Computed values

Calculations on gaseous Ta(NtBu)Br2 (name: dibromo(tert-butylimido)tantalum) with ωB97M-V//ωB97X-D3(BJ) (remark: a ground state's spin is unsure; spin-contaminated) yield a proportion of Ta 5d character in the extra electron's orbital in the optimised anion structure of 65 %, a proportion of Ta 6s character in the extra electron's orbital in the optimised anion structure of 31 % and an rms radius of the anion orbital holding the extra electron after geometry relaxation of 1.8 Å. Calculations on gaseous TaMe3 (name: trimethyltantalum) with ωB97M-V//ωB97X-D3(BJ) (remark: a ground state's spin is unsure) yield a proportion of Ta 5d character in the extra electron's orbital in the optimised anion structure of 54 %, a proportion of Ta 6s character in the extra electron's orbital in the optimised anion structure of 30 %, a proportion of the added electron's orbital lying outside the occupied shells of the free atoms at the optimized anion geometry of 8 % and an rms radius of the anion orbital holding the extra electron after geometry relaxation of 2.4 Å. With ωB97M-V//ωB97X-D3(BJ), we obtain for gaseous TaF5(OMe2) (name: (dimethyl ether)pentafluorotantalum) a proportion of Ta 5d character in the extra electron's orbital in the optimised anion structure of 73 %, a proportion of F 2p character in the extra electron's orbital in the optimised anion structure of 18 %, a proportion of the added electron's orbital lying outside the occupied shells of the free atoms at the optimized anion geometry of 9 % and an rms radius of the anion orbital holding the extra electron after geometry relaxation of 1.4 Å. With ωB97M-V//ωB97X-D3(BJ), we obtain for gaseous TaF2Cl2 (name: dichlorodifluorotantalum) a proportion of Ta 5d character in the extra electron's orbital in the optimised anion structure of 68 %, a proportion of Ta 6s character in the extra electron's orbital in the optimised anion structure of 30 % and an rms radius of the anion orbital holding the extra electron after geometry relaxation of 1.6 Å.